{"compound": "interstitial O near the interface of SiO2 on Si3N4", "system": "1.9 Å into the amorphous SiO2 from interface 1, bonded to 2 Si at charge +2, bonded to 2 Si at charge -2", "method": "HSE", "remark": "one site in one model; includes a wider rearrangement of the stack; the defect moves or rebonds away from this site; not converged with the cell's size; this method missed its lab check; includes rebonding", "optical (vertical) transition level ε_opt(0→+1) with respect to the valence band maximum of amorphous Si₃N₄ [eV]": -0.28, "Franck-Condon relaxation energy in charge state +1 after the vertical transition from 0 [eV]": 1.11, "configuration coordinate displacement ΔQ for the +1/0 transition [amu^½ Å]": 13.0}